DFT results

[DFT (r2SCAN)] Mo3Al (space group Pm-3n, no. 223): mean Bader charge on molybdenum = -0.39 e, mean Bader charge on aluminum = 1.17 e